First-principles data

[In(C2H3O2)3(H2O)3] (solvent: water), octahedral, singlet, ligand bound by 3 carboxyl O; ligand, in any protonation state: acetate / ωB97M-V/SMD//B3LYP-D4 with no outer waters / In–O(carboxyl) Wiberg bond index: 0.39 / WBI for the In–O_water bond: 0.30